DFT results

| crystal | symmetry | case | functional | remark | heat of formation [eV per atom] | measured |
|---|---|---|---|---|---|---|
| AlIn₃Ga₂P₂Sb₄ | C2, no. 5 | - | DFT (r2SCAN) | - | -0.3 | - |
| Sc3In2N5 | C2/m | - | WC | doubtful: it includes the strain energy of another functional's geometry | -1.4 | - |
| ScIn2Cu3O6 | C2/m | - | r²SCAN+D3(BJ)-ATM | doubtful: it includes the strain energy of another functional's geometry | -1.7 | - |
| CrAsSe₄ | P2/m, no. 10 | - | rev-vdW-DF2 | - | -0.3 | - |
| α-NaH₂N | Fddd, no. 70 | - | revPBE+D3(BJ) | doubtful: it relaxed to a cell whose proportions differ from the given one's by over 8% | -0.4 | formation enthalpy -0.3208 eV/atom (298.15 K) |
| Al8AsP3Sb4 | R3m | - | MACE-MPA-0 (machine-learned potential) | - | -0.3 | - |
| PbCdSe2 | Pmn21 | - | DFT (r2SCAN) | doubtful: it includes the strain energy of another functional's geometry | -0.6 | - |
| Y₄Ni₃PtSb₄ | P4̄3m, no. 215 | - | DFT (PBE) | - | -1.0 | - |
| Sn₉Si₇ | Cm, no. 8 | - | DFT (PBEsol) | - | 0.1 | - |
| ZrHfN₂ | P4/mmm, no. 123 | - | DFT (PBEsol) | - | -2.0 | - |
| Y3SbP2 | Immm | - | MACE-MPA-0 (machine-learned potential) | - | -1.4 | - |
| InAlS₃ | R3c, no. 161 | - | SevenNet-0 (machine-learned potential) | - | -0.7 | - |
| In₃GaO₆ | R3, no. 146 | - | SevenNet-l3i5 (machine-learned potential) | - | -1.6 | - |
| NbW₃Te₄Se₄ | - | 2D sheet | DFT (r2SCAN) | - | -0.4 | - |
| BaZrAl4Ge4 | P2/m | - | DFT (PBE) | - | -0.2 | - |
| VPtNi | C2/c, no. 15 | - | AM05 | doubtful: it includes the strain energy of another functional's geometry | -0.4 | - |
| Hf₂Ti₅N₇ | C2/m, no. 12 | - | DFT (r2SCAN) | - | -1.9 | - |
| Ti4Al3Si5 | Cm | - | AM05 | doubtful: it includes the strain energy of another functional's geometry | -0.6 | - |
| FeS | P4/nmm, no. 129 | - | rev-vdW-DF2 | - | -0.6 | FeS (phase not stated): formation enthalpy -102 kJ/mol, or -0.529 eV/atom (298 K) |
| ZrTiSe₄ | P2/m, no. 10 | - | PBE+D3(BJ) | - | -1.2 | - |
| Bi₄TeSe | P3̄m1, no. 164 | - | PET-OMat-S (machine-learned potential) | - | -0.1 | - |
| In2PAs | Cm | - | PET-OMAD-S (machine-learned potential) | - | -0.2 | - |
| SiGeO₄ | P6₃mc, no. 186 | - | DFT (LDA) | doubtful: it includes the strain energy of another functional's geometry | -2.4 | - |
| AlBPN | I2₁2₁2₁, no. 24 | - | DFT (PBEsol) | - | -0.5 | - |
| Ni3Fe | Pmmn | - | PET-OMat-S (machine-learned potential) | - | -0.1 | - |
| Ba₂ZrRuO₆ | C2/m, no. 12 | - | DFT (LDA) | doubtful: it includes the strain energy of another functional's geometry | -2.7 | - |
| LuAl3 | P63/mmc | - | MACE-MPA-0 (machine-learned potential) | - | -0.4 | - |
| Cd₆SeS₂Te₃ | P31m, no. 157 | - | DFT (PBE) | - | -0.6 | - |
| VMoCo2Ni2 | C2 | - | PET-OMat-S (machine-learned potential) | - | -0.1 | - |
| NbSe₂ | P6₃/mmc, no. 194 | 2D sheet, 1 layer thick | DFT (LDA) | doubtful: it includes the strain energy of another functional's geometry | -0.8 | - |
| chalcopyrite ZnSnAs₂ | I4̄2d, no. 122 | - | DFT (r2SCAN) | - | -0.3 | formation enthalpy -58.6 kJ/mol |
| Sr2CuO4 | I4/mmm | - | DFT (LDA) | - | -2.2 | - |